crystal  space group  case  method  result
CaSr$_2$  P$\bar{3}$m1  -  r2SCAN meta-GGA  nearest neighbours (Sr–Ca) 4.13 Å
Ruddlesden-Popper Ba$_3$S$_7$Zr$_2$  I4/mmm  free holes  HSE06 + spin-orbit coupling  Seebeck coefficient at 300 K (doping 1e+18 per cm³) 556 μV/K; Seebeck coefficient at 300 K (doping 1e+19 per cm³) 360 μV/K; Seebeck coefficient at 300 K (doping 1e+20 per cm³) 179 μV/K
Y2Co(SO4)2(TeO3)2  P-1  at 300 K  r2SCAN+U  lattice thermal conductivity within one 100 nm grain (a) 2.1 W/(m K); lattice thermal conductivity within one 100 nm grain (b) 1.6 W/(m K)
Ba4Ta2O9  P63/m  electrons  r2SCAN + spin-orbit coupling  Seebeck coefficient at 900 K (doping 1e+18 per cm³) -740 μV/K; Seebeck coefficient at 900 K (doping 1e+19 per cm³) -542 μV/K; Seebeck coefficient at 900 K (doping 1e+20 per cm³) -344 μV/K; Seebeck coefficient at 900 K (doping 1e+21 per cm³) -153 μV/K